Simulation summary

gaseous Pt(PF3)3 by PBE0-D3(BJ) -> Pt-L bond length (L bound through P) 2.208 Å, IAO atomic charge at the Pt center -0.03 e, Bader charge of the central Pt atom -0.33 e